DFT results

formula & space group & functional & mean atomic volume [Å³/atom] \\
\hline
tetragonal Mn$_2$Pt$_{10}$AsP & I4/mmm, No. 139 & DFT (LDA) & 14.8 \\
TiSiO4 & I41/a & MACE-MPA-0+D3(BJ) (machine-learned potential) & 8.9 \\